First-principles data

Within GGA-PBEsol, a (101)-oriented Rh4Sc4Y5 surface (I4/m, #87) (11.8 Å slab) is found to have a work function Φ of 3.09 eV.